Calculated properties

r²SCAN molecular dynamics run on chlorinated monoclinic HfO2(-111) with 2.3 terminal and 6.9 bridging Cl per nm², one impact of a neutral 25 eV Ar atom, incident along the normal, aimed at a point 0.1 Å from the middle of the widest gap between the top atoms, trajectory axis 0.14 Å from O sitting 0.6 Å below the top and 1.89 Å from Hf sitting 0.1 Å below the top, slab temperature 0 K, depth below the host's uppermost atom (above it counts as negative) (remark: the total energy wasn't well conserved; one trajectory, not a mean) finished: E_kin of the projectile at 39.9 fs = 9.56 eV, E_kin of the projectile at 41.8 fs = 7.17 eV, E_kin of the projectile at 86.1 fs = 0.71 eV, E_kin of the projectile at 158.7 fs = 1.86 eV, E_kin of the projectile at 221.7 fs = 2.24 eV, E_kin of the projectile at 263.7 fs = 2.26 eV
RPBE//r²SCAN+rVV10 run on α-cristobalite SiO2(101) with 4.9 Q3 silanols (single Si-OH) per nm², reaction O-Zr(NEtMe)3* + O3 → O-Zr(NEtMe)2(NMeCHMe-OOOH)* (oxidant's insertion; following O-H* + Zr(NEtMe)4 → O-Zr(NEtMe)3* + HNEtMe; the grafted Zr is bonded to one O and one OH of the surface), 1.63 nm² surface cell (remark: not checked against measurements; a higher saddle may lie on the way; a spin crossing wasn't calculated; an electron probably moves on adsorption; its electronic state is in doubt; one determinant describes ozone poorly; the surface has already gained unpaired spins) finished: kinetic barrier, largest minimum-to-TS energy rise = 0.22 eV
RPBE on r²SCAN+rVV10 geometries run on lone vanadium atom on a free-standing one-layer 1H-MoS2 membrane with a small pore of two neighbouring missing S columns (remark: the same calculation in r2SCAN+rVV10 missed its lab check; at its deepest site the atom has taken the place of one S, which it pushed off) finished: E_b at the lowest-energy site, relative to the free atom (positive = bound) = 4.36 eV, lowest-energy-site energy with respect to an adatom on the pristine monolayer = -2.35 eV
r²SCAN run on a-InGaO (In:Ga = 1:1), O atom (neighbours Ga at 1.86 Å (which has 3 O), In at 2.13 Å (6 O), In at 2.17 Å (6 O); 2.97 Å from the defect) at an O vacancy holding one H (charge 0; as H on metal; the missing O was bonded to 2 In and 1 Ga; nearest metals Ga at 2.0 Å, In at 2.0 Å, In at 2.1 Å, In at 3.7 Å and Ga at 3.7 Å) (remark: not checked against measurements; a learned potential made the glass; it may ionize in a larger cell; this form is never the stable one in HSE06) finished: A_iso(¹⁷O) = -70.3 MHz, ¹⁷O hyperfine coupling A_xx (smallest-magnitude principal value) = -63.3 MHz, oxygen-17 principal hyperfine parameter A of intermediate magnitude = -63.6 MHz, ¹⁷O hyperfine coupling A_zz (largest-magnitude principal value) = -83.9 MHz
r²SCAN run on HfSiO4 (space group I41/amd), La on Hf's site next to Ti on Hf's site, charge -1 (remark: such values missed their lab check) finished: defect-induced change in the 1s binding energy of one oxygen atom 1.3 Å from the center of the defect (initial-state model, relative to the perfect crystal) = -0.47 eV, defect-induced change in the 1s binding energy of one oxygen atom 1.4 Å from the center of the defect (initial-state model, relative to the perfect crystal) = -0.13 eV, ΔE_B(O 1s) relative to the perfect crystal (initial state, mean of 2 atoms 2.6 Å from the defect centre) = -0.08 eV, ΔE_B(O 1s) relative to the perfect crystal (initial state, mean of 2 atoms 2.9 Å from the defect centre) = -0.76 eV, defect-induced change in the 1s binding energy of one oxygen atom 3.2 Å from the center of the defect (initial-state model, relative to the perfect crystal) = -0.53 eV, ΔE_B(O 1s) relative to the perfect crystal (initial state, mean of 2 atoms 3.3 Å from the defect centre) = -0.17 eV
r²SCAN run on In2O3 in the amorphous state, O atom (bonded to 4 In; 3.20 Å from the defect) at an O vacancy holding two H (charge +2; as one H on metal and a hydroxyl; the missing O was bonded to 4 In; nearest metals In at 2.1 Å, In at 2.1 Å, In at 2.4 Å, In at 2.6 Å and In at 3.5 Å) (remark: such values missed their lab check; a learned potential made the glass) finished: ¹⁷O quadrupole coupling C_Q (eQV_zz/h) = -2.46 MHz, quadrupolar asymmetry parameter η_Q = 0.68
PBE0-D3(BJ)//ωB97X-D3(BJ) run on gas-phase dissociative ionization e⁻ + NbCl4(OiPr) → NbCl4 + OiPr⁺ (rearranged) + 2 e⁻ (remark: not checked against measurements) finished: thermochemical threshold E_th(0 K) = 8.93 eV
r²SCAN+rVV10 run on YF3(010) with a single YF3 unit added, reaction Y* + 3 F* + 3 Al(CH3)3(g) → Y(CH3)3(g) + 3 AlF(CH3)2(g) at the added Y atom (originally bonded to 6 F), 1.66 nm² surface cell (remark: this method missed its lab check on which materials etch) finished: net reaction energy per atom removed = 5.28 eV
rev-vdW-DF2 run on clean β-Ga2O3(010), ordered monolayer of the phosphonic acid C4H11O3P (R-PO(OH)2 → RPO3H* + H*, R = butyl, H* on a surface anion), 2-molecule cell, 2.91 molecules/nm² (remark: this kind of calculation missed its lab check; protons moved, so the layer isn't quite the equation's product; includes a rearrangement of the surface) finished: molecular layer thickness, taken as the vertical distance from the uncoated surface's top atom to the layer's top atom, H not counted = 5.2 Å
PBEsol ΔSCF on r²SCAN geometries run on zinc-blende AlAs (space group F-43m), vacancy of As next to interstitial H, charge -2, atom: Al with 3 As at 2.49 to 2.61 Å and 1 Al at 2.67 Å, bonded to the defect's own Al (remark: such values missed their lab check, which had only other elements; one k-point can split like atoms by about 0.3 eV) finished: binding-energy shift of the Al 2p photoemission peak from its position in the defect-free material = -1.19 eV
r²SCAN+rVV10 run on tris(silyl)amine on bare GaN(10-10), adsorbed without dissociation, 1.01/nm² (remark: at best metastable, as a reacted form is lower in r2SCAN+rVV10) finished: net Bader charge of the adsorbate = 0.06 e, ΔE_vac on adsorption = -0.72 eV
LAK on r²SCAN geometries run on amorphous In-Ga-Zn oxide (In:Ga:Zn = 2:1:3), Ga atom (bonded to 4 O; 2.75 Å from the defect) at an O vacancy holding two H (charge 0; as two H on metals; the missing O was bonded to 3 In and 1 Zn; nearest metals In at 2.0 Å, In at 2.1 Å, Zn at 2.5 Å, In at 2.6 Å and Zn at 3.2 Å) (remark: such values missed their lab check; a learned potential made the glass) finished: ⁷¹Ga quadrupole coupling constant (C_Q) = 17.4 MHz